| compound | symmetry | system | theory | calculated band-gap energy [eV] |
|---|---|---|---|---|
| trigonal Hg5ZnSe2Te4 | #156 | - | r2SCAN+SOC | 0.00 |
| orthorhombic MgSO4 | #63 | - | LDA | 5.86 |
| Fr4CuBr3 | Cmmm | - | HSE | 2.46 |
| rhombohedral BeHg3S2Te2 | #160 | in the BeCd3S2Te2 lattice | HSEsol | 0.00 |